First-principles data

orthorhombic Cu3Al4Si4 (170) (Ibam)
functional: DFT (PBEsol)
surface energy γ: 1.08 J/m^2

rhombohedral CaW6O12 (R-3)
functional: r2SCAN meta-GGA
shear modulus of elasticity: 74 GPa
tensile modulus: 183 GPa